Simulation summary

crystal & system & theory & remark & Arrhenius desorption activation energy of the intact molecule at 250 °C [eV] & log10 of the rate constant for non-dissociative desorption in s⁻¹ at 150 °C & log10 of the rate constant for non-dissociative desorption in s⁻¹ at 250 °C & log10 of the rate constant for non-dissociative desorption in s⁻¹ at 350 °C & log10 of the rate constant for non-dissociative desorption in s⁻¹ at 450 °C \\
\hline
amorphous HfO2 with 6.7 OH per nm², carrying the product of Ru(tmm)(CO)3 → Ru(tmm)(CO)2* + CO & H2 adsorbed, A = 1.19 nm² per cell & transition-state theory on rev-vdW-DF2//r2SCAN+rVV10 & not checked against measurements; one patch of a glass that a learned potential made & 0.03 & 12.7 & 12.8 & 12.8 & 12.8 \\